First-principles data

formula & symmetry & method & result \\
\hline
Ca$_{2}$Au$_{3}$As & Fmmm, orthorhombic & r²SCAN & orbital-resolved DOS at E$_{F}$ for Ca 3d (eV⁻¹ per Ca atom) 0.31; orbital-resolved DOS at E$_{F}$ for Au 5d (eV⁻¹ per Au atom) 0.071; orbital-resolved DOS at E$_{F}$ for As 4s (eV⁻¹ per As atom) 0.020; orbital-resolved DOS at E$_{F}$ for As 4p (eV⁻¹ per As atom) 0.36 \\
YCo2Ga5 & Immm & r²SCAN & orbital-resolved DOS at E$_{F}$ for Y 4d (eV⁻¹ per Y atom) 0.39; orbital-resolved DOS at E$_{F}$ for Co 3d (eV⁻¹ per Co atom) 0.98; orbital-resolved DOS at E$_{F}$ for Ga 4s (eV⁻¹ per Ga atom) 0.027; orbital-resolved DOS at E$_{F}$ for Ga 4p (eV⁻¹ per Ga atom) 0.23 \\
ScMn$_{2}$Ni$_{9}$ & P4/mmm, tetragonal & r²SCAN & orbital-resolved DOS at E$_{F}$ for Sc 3d (eV⁻¹ per Sc atom) 0.26; orbital-resolved DOS at E$_{F}$ for Mn 3d (eV⁻¹ per Mn atom) 0.30; orbital-resolved DOS at E$_{F}$ for Ni 3d (eV⁻¹ per Ni atom) 0.52 \\
Pd$_{2}$RhSb & P4/mmm, tetragonal & r²SCAN & orbital-resolved DOS at E$_{F}$ for Pd 4d (eV⁻¹ per Pd atom) 0.26; orbital-resolved DOS at E$_{F}$ for Rh 4d (eV⁻¹ per Rh atom) 0.56; orbital-resolved DOS at E$_{F}$ for Sb 5s (eV⁻¹ per Sb atom) 0.009; orbital-resolved DOS at E$_{F}$ for Sb 5p (eV⁻¹ per Sb atom) 0.11 \\
Ca5Mg4Zn & P4/mmm & r²SCAN & orbital-resolved DOS at E$_{F}$ for Ca 3d (eV⁻¹ per Ca atom) 0.79; orbital-resolved DOS at E$_{F}$ for Zn 3d (eV⁻¹ per Zn atom) 0.005 \\
Ni$_{5}$CuGe$_{2}$ & Pbam, orthorhombic & r²SCAN & orbital-resolved DOS at E$_{F}$ for Ni 3d (eV⁻¹ per Ni atom) 0.47; orbital-resolved DOS at E$_{F}$ for Cu 3d (eV⁻¹ per Cu atom) 0.14; orbital-resolved DOS at E$_{F}$ for Ge 4s (eV⁻¹ per Ge atom) 0.011; orbital-resolved DOS at E$_{F}$ for Ge 4p (eV⁻¹ per Ge atom) 0.32 \\
LiTlTeS3 & Cmcm, No. 63 & r²SCAN & orbital-resolved DOS at E$_{F}$ for Tl 6s (eV⁻¹ per Tl atom) 0.004; orbital-resolved DOS at E$_{F}$ for Tl 6p (eV⁻¹ per Tl atom) 0.006; orbital-resolved DOS at E$_{F}$ for Te 5s (eV⁻¹ per Te atom) 0.061; orbital-resolved DOS at E$_{F}$ for Te 5p (eV⁻¹ per Te atom) 0.089; orbital-resolved DOS at E$_{F}$ for S 3p (eV⁻¹ per S atom) 0.11 \\
La5Al2Te2 & Cmce & r²SCAN+rVV10 & orbital-resolved DOS at E$_{F}$ for La 5d (eV⁻¹ per La atom) 0.93; orbital-resolved DOS at E$_{F}$ for La 4f (eV⁻¹ per La atom) 0.071; orbital-resolved DOS at E$_{F}$ for Al 3p (eV⁻¹ per Al atom) 0.23; orbital-resolved DOS at E$_{F}$ for Te 5s (eV⁻¹ per Te atom) 0.007; orbital-resolved DOS at E$_{F}$ for Te 5p (eV⁻¹ per Te atom) 0.065 \\
V6Ge5 & Ibam & r²SCAN & orbital-resolved DOS at E$_{F}$ for V 3d (eV⁻¹ per V atom) 0.87; orbital-resolved DOS at E$_{F}$ for Ge 4s (eV⁻¹ per Ge atom) 0.014; orbital-resolved DOS at E$_{F}$ for Ge 4p (eV⁻¹ per Ge atom) 0.076 \\
La$_{2}$CoIr$_{3}$P$_{4}$ & P-4m2, tetragonal & r²SCAN & orbital-resolved DOS at E$_{F}$ for La 5d (eV⁻¹ per La atom) 0.51; orbital-resolved DOS at E$_{F}$ for La 4f (eV⁻¹ per La atom) 0.091; orbital-resolved DOS at E$_{F}$ for Co 3d (eV⁻¹ per Co atom) 0.64; orbital-resolved DOS at E$_{F}$ for Ir 5d (eV⁻¹ per Ir atom) 0.34; orbital-resolved DOS at E$_{F}$ for P 3p (eV⁻¹ per P atom) 0.23 \\
Ni$_{8}$SiP$_{2}$ & Immm, orthorhombic & r²SCAN & orbital-resolved DOS at E$_{F}$ for Ni 3d (eV⁻¹ per Ni atom) 0.55; orbital-resolved DOS at E$_{F}$ for Si 3p (eV⁻¹ per Si atom) 0.31; orbital-resolved DOS at E$_{F}$ for P 3p (eV⁻¹ per P atom) 0.33 \\
PdPt$_{3}$Se$_{8}$ & R-3m, rhombohedral & r²SCAN+rVV10 & orbital-resolved DOS at E$_{F}$ for Pd 4d (eV⁻¹ per Pd atom) 0.050; orbital-resolved DOS at E$_{F}$ for Pt 5d (eV⁻¹ per Pt atom) 0.005; orbital-resolved DOS at E$_{F}$ for Se 4p (eV⁻¹ per Se atom) 0.083 \\